We ran HSE06 hybrid DFT on ZnBe3S3Se (space group P3m1) and found that its lattice constant a is 3.576 Å, its cell parameter along the c axis is 11.83 Å, its D_calc is 3.392 g/cm^3 and its ⟨d_NN⟩ is 2.152 Å. When ZrHf2SSe5 (space group Cm) (-1% biaxial strain in the (001) plane) is calculated with HSE06+D3, the lattice constant a is 6.391 Å, the b-axis lattice constant is 11.06 Å, the cell parameter along the c axis is 6.311 Å, the D_calc is 6.513 g/cm^3, the ⟨d_NN⟩ is 2.596 Å and the minimum distance from Hf to its nearest neighbors is 2.521 Å.